DFT results

Na4Cr2O8·3H2O (#43)
functional: r²SCAN, for one domain at 0 K
absolute value of the piezoelectric charge constant d33 along the c axis: 0.5 pC/N

BaScO3H (#26)
functional: r²SCAN, for one domain at 0 K
absolute value of the piezoelectric charge constant d33 along the c axis: 15.1 pC/N

BeNa2Cl4 (#31)
functional: r²SCAN, for one domain at 0 K
remark: relaxed again to an a axis 11% shorter than its try's
absolute value of the piezoelectric charge constant d33 along the c axis: 8.7 pC/N

CaCO3 (#155)
functional: PBEsol, for one domain at 0 K
absolute value of the piezoelectric charge constant d33 along the c axis: 0.0 pC/N

Ti2DyLiO6 (#146)
functional: r²SCAN, for one domain at 0 K
absolute value of the piezoelectric charge constant d33 along the c axis: 18.4 pC/N

Ba4Ti3GeO12 (R3m)
functional: r²SCAN, for one domain at 0 K
absolute value of the piezoelectric charge constant d33 along the c axis: 17.5 pC/N

ZnSrGeO4 (#82)
functional: r²SCAN, for one domain at 0 K
absolute value of the piezoelectric charge constant d33 along the c axis: 0.0 pC/N

Zr2CeO6 (#29)
functional: PBEsol, for one domain at 0 K
absolute value of the piezoelectric charge constant d33 along the c axis: 2.3 pC/N

Na2S (R3m)
functional: r²SCAN+rVV10, for one domain at 0 K
absolute value of the piezoelectric charge constant d33 along the c axis: 24.8 pC/N

IrCaRbH6 (#186)
functional: r²SCAN, for one domain at 0 K
absolute value of the piezoelectric charge constant d33 along the c axis: 28.9 pC/N